| formula | symmetry | case | method | result |
|---|---|---|---|---|
| rhombohedral BaBiO₃ | R-3, No. 148 | - | PBEsol | lowest optical phonon at the zone centre (negative if imaginary) -36.64 cm⁻¹ |
| GeTe2 | P21/c | on the lattice of SiTe2 | rVV10 | lowest optical phonon at the zone centre (negative if imaginary) 22.73 cm⁻¹ |
| CdCu₂SSeSiTe₂ | Cm, No. 8 | +1.2% shear strain between [100] and [010] | r²SCAN | energy relative to the unstrained cell 0.173 meV/atom; shear stress 0.191 GPa |
| Ga₂PdV | P4/mmm, No. 123 | - | LDA | density of states within about 0.2 eV of the Fermi level 0.570 states/eV per atom; mean Fermi velocity 3.665 10⁵ m/s |